Calculated properties

compound  space group  method  remark  formation energy [eV per atom]
SrHg2In2  I4/mmm  PBEsol+D3(BJ)  doubtful: it includes the strain energy of another functional's geometry  -0.41